| crystal | space group | theory | result |
|---|---|---|---|
| LaPd4Al | Cmmm | DFT (r2SCAN) | La 5d orbital occupancy per atom 1.9; occupied La 5d band center relative to the Fermi level -2.97 eV; La 4f orbital occupancy per atom 0.2; occupied La 4f band center relative to the Fermi level -2.42 eV; Pd 4d orbital occupancy per atom 9.3; occupied Pd 4d band center relative to the Fermi level -3.17 eV |
| Na3AcO3 | No. 221 | DFT (r2SCAN) | computed lowest direct bandgap 0.80 eV; computed SOC-corrected band gap 0.41 eV |
| TaNbC2 | P4/mmm | DFT (r2SCAN) | NN Nb–C separation 2.23 angstrom; NN Ta–C separation 2.23 angstrom |
| C17H18O3 | No. 2 | r²SCAN+rVV10 | C 2p orbital occupancy per atom 2.8; DOS-weighted average of E − E_VBM over occupied C 2p states -4.61 eV; H 1s orbital occupancy per atom 0.7; DOS-weighted average of E − E_VBM over occupied H 1s states -5.21 eV; O 2p orbital occupancy per atom 4.4; DOS-weighted average of E − E_VBM over occupied O 2p states -3.71 eV |